{"compound": "α-cristobalite SiO₂(101) slab with 4.9 single Si–OH groups per square nanometer of surface", "system": "reaction O-H* + Ti(OMe)4 → O-Ti(OMe)3* + MeOH (first ligand exchange), simulation box cross-sectional area: 1.63 nm2", "method": "r²SCAN+rVV10", "remark": "not checked against measurements", "adsorption energy E_ads of the reactant (negative = exothermic) [eV]": -1.17, "energy of the separated products relative to the separated reactants [eV]": -0.75, "E(separated products) − E(separated reactants) at the best site found [eV]": -0.91, "E(adsorbed products before desorption) − E(separated reactants) [eV]": -1.64, "desorption energy of the gas-phase product [eV]": 0.89}
{"compound": "otherwise H-covered Si(001)-2×1", "system": "reaction Si(SiH3)4(g) → Si(SiH3)3* + SiH3* (dissociative adsorption) at the two atoms of one dimer (bare Si and bare Si), 2.36 nm² cell", "method": "r²SCAN+rVV10", "remark": "not checked against measurements", "adsorption energy E_ads of the reactant (negative = exothermic) [eV]": -0.58, "final-state energy referenced to the separated reactants [eV]": -2.86}